First-principles data

## α-Al2O3 (R-3c, No. 167), Fe_i, lowest-energy structure taken separately for each charge
HSE06 results
remark: not checked against measurements
defect relaxation volume in charge state +3 at EF = E_VBM: 13.3 Å^3
relaxation volume at charge +3, Fermi level at the bottom of the conduction band: 37.9 Å^3

## Be-doped GaAlAs2 (P-4m2, 3.12% of Al sites substituted, 3.4×10²⁰ cm⁻³), ordered alloy, periodically repeated neutral dopants, lattice constants fixed at the undoped r2SCAN values, no SOC
LAK on r²SCAN geometries results
remark: not checked against measurements
doping-induced valence band edge shift (aligned at the host cores): 0.049 eV
Bloch spectral weight of the VB edge: 98 %
Be contribution to the valence band maximum: 0.6 %
host-core-aligned shift of the conduction band minimum (CBM) with doping: 0.022 eV
Bloch character retained by the conduction band edge: 100 %
CBM weight on Be: 0.1 %

## MoOCl4 on Si-terminated Mo3Si(110) with 7.4 Cl atoms per nm² preadsorbed, slab area 1.35 × 10⁻¹⁴ cm² per cell
optB88-vdW//rev-vdW-DF2 results
remark: the same calculation in rev-vdW-DF2 missed its lab check on clean surfaces; the layer rearranges into a higher form than its reference, and a lower one may exist
surface binding energy of the adsorbate, Eb (negative if bound): -1.29 eV

## hexagonal Ru (P6_3/mmc, No. 194), pair of substitutional nickel (replacing ruthenium) and interstitial oxygen atoms, supercell size: 96 sites
RPBE on rescaled r²SCAN geometries results
remark: not checked against measurements; only an order of magnitude, with no vibrational entropy
log₁₀ K_pair at 100 °C (dilute-limit equilibrium ratio of pair concentration to the product of isolated-solute concentrations, all per host atom): 8.4
log₁₀ K_pair at 400 °C (dilute-limit equilibrium ratio of pair concentration to the product of isolated-solute concentrations, all per host atom): 4.6

## ZnSe (F-43m) at 6.25% Cl occupancy of the Se site (1.4×10²¹ Cl atoms per cm³), neutral dopants in a periodic supercell, undoped r2SCAN lattice parameters, without SOC
HSE06 on r²SCAN geometries results
remark: this method missed its lab check; the sampled k-points may miss some valleys
Fermi energy EF above the valence-band maximum (VBM): 3.703 eV
doping-induced increase in optical bandgap: 1.475 eV
optical effective mass of the conduction electrons: 0.402 mₑ
Drude plasma frequency: 2.17 eV

## α-quartz SiO2 (P3221), Al on Si's site next to interstitial Na, charge -1, spin 1/2, about C1 symmetry, nucleus: O with 1 Si at 1.65 Å, 1 Al at 1.72 Å and 1 Na at 2.19 Å, 1.65 Å from the atom with the most spin
r²SCAN on HSE06 geometries results
remark: this charge is never the stable one
electric quadrupole interaction constant eQV_zz/h of O-17: -4.32 MHz
net unpaired spin inside the atomic Voronoi polyhedron: 0.024 electrons

## the reaction SiH3CH3* → SiH2CH3* + H* on Si-terminated NiSi2(111) precovered with 1.7 PF3 per nm², 1.15 nm² cell
harmonic transition-state theory on rev-vdW-DF2 results
remark: this method missed its lab check on clean surfaces' barriers; an adsorbed state may be short-lived
log10 of the reverse rate constant in s⁻¹ at 300 °C, per site at unit coverages: -1.1

## GaSb (F-43m), under a constant hydrostatic tension of 2 GPa, in tension along [100], other stresses relaxed, stress and strain counted from the hydrostatic state
r2SCAN results
smallest Christoffel matrix eigenvalue ρv² over all directions at 25% tensile strain: 5.7 GPa

## magnesium oxide (MgO), F_O-Sc_Mg, charge 0, spin 1, about Cs symmetry, nucleus: O with 6 Mg at 2.10 to 2.13 Å, 4.56 Å from the atom with the most spin, mean of 2 alike
r²SCAN on HSE06 geometries results
remark: the ground state is unsure; in a test radical the isotropic part was over 25% off the all-electron value
isotropic ¹⁷O HFCC: -11.6 MHz
¹⁷O dipolar hyperfine coupling T (A∥ = a_iso + 2T): -0.59 MHz

## SiH2Cl adsorbate on a tetragonal WSi2(112) slab with Si termination and a pre-existing F adlayer of 14.5 atoms nm⁻², slab area 1.24 × 10⁻¹⁴ cm² per cell
rev-vdW-DF2 results
remark: this method missed its lab check on clean surfaces; the surface itself rearranges; the layer rearranges into a lower form than its reference; the layer has a lower arrangement that the search missed; may include a further rebuilding of the surface
formation energy w.r.t. SiH4(g) + HCl(g) + H2(g): -0.53 eV
change in E_ads with respect to the pristine surface (positive = less strongly bound): 1.16 eV

## loss of one H atom from adsorbed HCHO to the Rh(100) surface, leaving HCO* and H*
rev-vdW-DF2 results
remark: this method missed its lab check
forward barrier Ea,fwd, referenced to the adsorbed reactant: 0.10 eV
ETS − E(gas-phase reactant): -1.41 eV

## trigonal tantalum nitride (Ta2N) (P-31m, No. 162), He_i, another low-energy site, He with 4 Ta and 1 N neighbors, 1.72 Å from the nearest ideal Ta lattice position
r2SCAN results
remark: rough, from a coarse k-mesh
relaxation volume: 4.6 Å^3

## amorphous In-Ga-Zn oxide (In:Ga:Zn = 1:4:1), O atom (bonded to 1 In and 2 Ga; 3.22 Å from the defect) at interstitial H (charge +1; as a hydroxyl; nearest metals Ga at 2.4 Å, Zn at 2.5 Å, In at 2.6 Å, In at 2.8 Å and Zn at 3.4 Å)
r2SCAN results
remark: not checked against measurements; a learned potential made the glass; without the cell's charged background, about 0.2 eV higher per unit of positive charge; with the core hole its sign may differ
initial-state ΔBE(O 1s) vs. the O mean in the defect-free film: 0.39 eV
O 1s binding energy shift without final-state effects, relative to the same atom in the absence of the defect: 0.19 eV

## aqueous-phase Si–N bond scission by F⁻/NH4⁺ in the SiN_x model cluster Si(NH2)2(OH)-NH2, explicit solvation by 3 extra waters, 1 molar etchant in preassociated form, associative channel
r²SCAN-D4/SMD//B3LYP-D4 results
remark: this method missed its lab check; ωB97M-V's Si-N barriers are far below those from measured etch rates
Gibbs free energy barrier at 25 °C (largest rise from the reactants or any preceding minimum): 29.0 kJ mol⁻¹
log₁₀(k_TST/s⁻¹) per bond (25 °C, [preassociated etchant] = 1 M): 7.7

## an adatom of Pd on free-standing monolayer 1T-SnSe2
r²SCAN+rVV10 with spin–orbit coupling results
remark: the adatom has sunk in, nearly as a split interstitial; such values missed their lab check
charge-state transition level (1+/0) referenced to the VBM: 0.22 eV
donor ionization energy (1+/0): 0.86 eV
charge-state transition energy E(+1/0) on the absolute vacuum scale: -6.07 eV

## dissociation of adsorbed NH3 into NH2* and H* on Ir(111) bearing 1.9 hexafluoroacetylacetonate per nm², 1.61 nm² cell, hfac: hexafluoroacetylacetonate
rev-vdW-DF2 results
remark: not checked against measurements; the layer rearranges into a higher form than its reference, and a lower one may exist
ΔE_rxn (species adsorbed separately): 0.43 eV